When Si on In's site next to Zn on In's site in bixbyite In2O3 (Ia-3) (charge +1, spin 1/2, on the In site with 6 O at a mean 2.19 Å and the In site with 6 O at a mean 2.19 Å, about C1 symmetry, nucleus: In with 6 O at 2.10 to 2.29 Å, 2.2 Å from the atom with the most spin) is calculated with DD-PBE0 on HSE06 geometries (remark: a lower, rearranged state exists; the isotropic part lacks core polarization), the Fermi contact hyperfine parameter a of ¹¹⁵In is -75.9 MHz and the b(¹¹⁵In) (A∥ = a + 2b) is 0.83 MHz.